DFT results

Task: estimate the r²SCAN+rVV10 with HSE06 band edges result for the AgYTe2(100) (P-42_1m)/Ga2O3(10-11) (R-3c) heterojunction.
Answer: valence band offset ΔEv (positive if lower in Ga2O3) 3.93 eV and conduction band offset ΔEc (positive if lower in Ga2O3) 0.73 eV

Q: What does r²SCAN+rVV10 with HSE06 band edges give for a ZrS3/WS2 heterobilayer?
A: The conduction band offset ΔEc (positive if lower in WS2) is -0.764 eV.

Task: estimate the r²SCAN+rVV10 with HSE06 band edges result for the SnSe(010) (Cmcm)/YF3(010) (Pnma) heterojunction.
Answer: valence band offset ΔEv (positive if lower in YF3) 6.30 eV and conduction band offset ΔEc (positive if lower in YF3) -3.52 eV

Q: What does r²SCAN with hybrid band edges give for the a-Al0.9Y0.1O1.5/4H-SiC insulator-semiconductor interface (remark: a learned potential made the glass)?
A: The valence band offset ΔEv (positive if lower in Al0.9Y0.1O1.5) is 2.983 eV.

Task: estimate the r²SCAN+rVV10 result for InSe(0001) (P6_3/mmc) with an YPt2(111) (Fd-3m) overlayer.
Answer: shortest nearest-neighbor distance across the interface 2.43 Å and interfacial dipole shift -1.48 eV

Task: estimate the r²SCAN+rVV10 with HSE06 band edges result for Fd-3m Si(100) on Cc Cu2SiS3(010).
Answer: valence band offset ΔEv (positive if lower in Cu2SiS3) 0.63 eV and conduction band offset ΔEc (positive if lower in Cu2SiS3) -0.76 eV

Q: What does r²SCAN+rVV10 with HSE06 band edges give for Au(111) on ZnO(11−20) (wurtzite structure)?
A: The Ec − EF at the interface is 0.79 eV.
In the lab, Au on ZnO shows a Schottky barrier for electrons of 0.645 eV (chemically cleaned, air-exposed, internal photoemission).

Task: estimate the r²SCAN+rVV10 with HSE06 band edges result for the WS2(0001) (P6_3/mmc)/AlF3(0001) (R-3c) heterojunction.
Answer: valence band offset ΔEv (positive if lower in AlF3) 8.96 eV and conduction band offset ΔEc (positive if lower in AlF3) -0.28 eV

Q: What does r²SCAN+rVV10 give for the CuZn(110)–MgSiN2(010) (β-NaFeO2 structure) interface (remark: this method failed its lab check)?
A: The W_sep is 1.49 J m-2, the W_adh (upper limit 2 × metal surface energy) is 1.49 J m-2 and the contact angle is 94 degrees.

Q: What does r2SCAN meta-GGA give for MgB2 on InAlP2(001)?
A: The interface energy is 0.34 J m-2.

Q: What does r2SCAN meta-GGA give for an ErH2/InGaAs2(001) stack?
A: The interface energy is -0.37 J m-2.

Task: estimate the r2SCAN meta-GGA result for a-ZrO2 covered by Ta3Nb (remark: a learned potential made the glass; this method failed a lab check: effective work function on HfO₂).
Answer: Φm,eff 3.928 eV